compound; symmetry; system; method; Ba–S nearest-neighbour bond length for charge 0 [Å]; displacement of Ba from the lattice site in charge state 0 [Å]; Ba–S nearest-neighbour bond length for charge -1 [Å]; displacement of Ba from the lattice site in charge state -1 [Å]
2H-WS2; P63/mmc; Ba on W's site; DFT-HSE06; 2.64; 0.76; 2.66; 0.59